{"formula": "SnPtS2Se2", "sg": "P3m1", "case": "uniaxial strain ε = +2.4% along [1-100]", "xc": "MACE-MPA-0+D3(BJ) (machine-learned potential)", "volume [A^3/atom]": 22.4}
{"formula": "In2Ga2As3Sb", "sg": "Amm2", "xc": "PET-OMAD-S (machine-learned potential)", "volume [A^3/atom]": 26.9}